Ge2S3Se (Pm, No. 6)
functional: hybrid DFT (HSE06)
computed smallest direct gap: 1.022 eV
hole mass (harmonic mean over directions): 0.472 m_e

Au8OF6 (R-3, No. 148)
functional: DFT (PBEsol)
remark: without LO-TO splitting
highest zone-center phonon: 366 cm⁻¹

MgPt2 (P-62m, No. 189)
functional: hybrid DFT (HSE06)
density of states within about 0.2 eV of the Fermi level: 0.328 states/eV per atom

CsLiMgS2 (C2/m)
functional: DFT (PBEsol)
remark: doubtful
hole mass (harmonic mean over directions): 1.278 m_e

bismuth oxysulfide (P-3m1, No. 164)
functional: hybrid DFT (HSE06)
remark: without LO-TO splitting
highest zone-center phonon: 393 cm⁻¹

CoPd5 (P-62m, No. 189)
functional: PET-OMat-S (machine-learned potential)
shear modulus (Hill average): 43.93 GPa
Young's modulus (Hill average): 120.5 GPa
elastic constant C11: 225.9 GPa
elastic constant C12: 136.2 GPa
elastic constant C13: 107.6 GPa
elastic constant C33: 254.4 GPa

PtPd2 (Cmcm, No. 63)
functional: HSE03
remark: doubtful: it relaxed to a cell whose proportions differ from the given one's by over 8%
volume: 15 Å³ per atom

HfZr2SiO8 (I-42m, No. 121), at 20 GPa
functional: CAM-B3LYP
volume: 10 Å³ per atom

Ca2Os2SiGeC (Cm)
functional: hybrid DFT (HSE06)
bulk modulus: 102 GPa

tetradymite (Bi2Te2S) (R-3m), -3% uniaxial strain along [11-20], other dimensions held
functional: DFT-LDA
lowest optical phonon at the zone centre (negative if imaginary): 43.42 cm⁻¹

NaSiH (P2_1/m, No. 11)
functional: OFR2
volume: 16 Å³ per atom

B6O (R-3m)
functional: DFT (r2SCAN)
remark: without LO-TO splitting
highest zone-center phonon: 1156 cm⁻¹

ScAlN2 (Pmc2_1, No. 26)
functional: hybrid DFT (HSE06)
computed smallest direct gap: 3.372 eV

ScCuSTe (C2/m, No. 12)
functional: hybrid DFT (HSE06)
highest zone-centre vibration of the computed cell: 313.1 cm⁻¹

Nb2TiMo (Fm-3m, No. 225)
functional: MS0
density of states within about 0.2 eV of the Fermi level: 1.462 states/eV per atom
mean Fermi velocity: 4.470 10⁵ m/s

Ga4AlAs2P3 (Imm2)
functional: DFT-LDA
volume: 21 Å³ per atom